Task: estimate the r2SCAN with a full core hole result for an O atom (neighbours Zn at 1.95 Å (which has 4 O), Zn at 2.00 Å (4 O), Zn at 2.01 Å (4 O), Zn at 2.02 Å (4 O)) in amorphous gallium zinc oxide with an atomic Ga:Zn ratio of 1:5 (defect-free, quenched sample 3, 1 eV broadening, energy scale calibrated to ZnO's measured peak) (remark: not checked against measurements; a learned potential made the glass).
Answer: O K-edge XAS peak cross-section (1st of 4 peaks) 1.08 Mb, maximum cross-section σ$_{max}$ of O K-edge absorption peak 2 of 4 0.94 Mb, σ$_{peak}$ (O K-edge XAS, peak 3 of 4) 0.49 Mb and σ$_{peak}$ (O K-edge, peak 4 of 4) 0.46 Mb

Q: What does r2SCAN with a full core hole give for an O atom (neighbours Zn at 2.02 Å (which has 4 O), In at 2.20 Å (6 O), In at 2.20 Å (5 O), In at 2.34 Å (6 O)) in amorphous indium zinc oxide with an atomic In:Zn ratio of 2:1 (defect-free, quenched sample 6, 1 eV broadening, energy scale calibrated to ZnO's measured peak) (remark: not checked against measurements; a learned potential made the glass)?
A: The O K-edge XAS peak cross-section (1st of 3 peaks) is 1.07 Mb, the maximum cross-section σ$_{max}$ of O K-edge absorption peak 2 of 3 is 0.86 Mb and the σ$_{peak}$ (O K-edge XAS, peak 3 of 3) is 0.70 Mb.

Q: What does r2SCAN with a full core hole give for an O atom (neighbours Zn at 1.81 Å (which has 3 O), Zn at 1.85 Å (4 O), Zn at 1.94 Å (4 O)) in amorphous phase of In-Ga-Zn-O with 2:1:3 cation stoichiometry (defect-free, quenched sample 5, 1 eV broadening, energy scale calibrated to ZnO's measured peak) (remark: not checked against measurements; a learned potential made the glass)?
A: The O K-edge XAS peak cross-section (1st of 3 peaks) is 0.90 Mb, the maximum cross-section σ$_{max}$ of O K-edge absorption peak 2 of 3 is 0.90 Mb and the σ$_{peak}$ (O K-edge XAS, peak 3 of 3) is 0.62 Mb.

Task: estimate the LAK with a full core hole on r2SCAN geometries result for an O atom (neighbours Ga at 1.91 Å (which has 4 O), Zn at 2.02 Å (4 O), Zn at 2.05 Å (4 O), In at 2.15 Å (5 O)) in amorphous phase of In-Ga-Zn-O with 2:2:1 cation stoichiometry (defect-free, quenched sample 8, 1 eV broadening, energy scale calibrated to ZnO's measured peak) (remark: not checked against measurements; a learned potential made the glass).
Answer: O K-edge XAS peak cross-section (1st of 4 peaks) 1.12 Mb, maximum cross-section σ$_{max}$ of O K-edge absorption peak 2 of 4 0.77 Mb, σ$_{peak}$ (O K-edge XAS, peak 3 of 4) 0.59 Mb and σ$_{peak}$ (O K-edge, peak 4 of 4) 0.39 Mb